Compound  Space group  System  Functional  Remark  Result
BaTa2O6  P-31m  (11-20) surface, 10.7 Å film  DFT-r2SCAN  -  surface energy 0.92 J/m2
LaIrAl3  -  thin film exposing the (100) face, thickness ≈ 9 Å  DFT-PBEsol  -  lattice constant a 4.262 Å; lattice constant b 10.88 Å; mean distance to the nearest neighbour 2.575 Å; height between the outermost atoms 6.875 Å
trigonal MoCrC  P3m1  (11-20)-oriented surface, 5.9 Å slab  DFT-HSE06  doubtful  work function 4.09 eV
Tl2MnBrCl5  I4mm  -  GW (G0W0@r²SCAN)  -  theoretical band gap 2.56 eV
cubic CoNi5S8  F-43m  -  DFT-HSE06  -  density of states within about 0.4 eV of the Fermi level 0.288 states/eV per atom
tetragonal Ba2MgS2I2  I4/mmm  -  DFT (LDA)  -  formation energy -2.06 eV/atom
BaRhSbO6  P312  -  TPSSh  -  theoretical widest gap near the Fermi level 1.633 eV; theoretical gap between filled and empty levels 0.966 eV; largest spin moment on one atom 1.077 μB
monoclinic In2GaSb3  C2/m  (110)-oriented surface, 8.6 Å slab  DFT-PBEsol  -  work function 4.41 eV
monoclinic La5NO2Se2S2  C2/m  -  DFT-r2SCAN  -  theoretical band gap 1.71 eV
rhombohedral Pd2AgCuIn  R3m  (11-20)-oriented surface, 8.7 Å slab  HSEsol  -  theoretical band gap 0.00 eV
tetragonal La2ScTe2S2  I4/mmm  (100)-oriented surface, 9.5 Å slab  MACE-MPA-0 (machine-learned potential)  -  surface energy 0.38 J/m2
Hf4ZrC5  I4/mmm  (110) surface, 6.9 Å film  DFT-PBEsol  -  work function 3.97 eV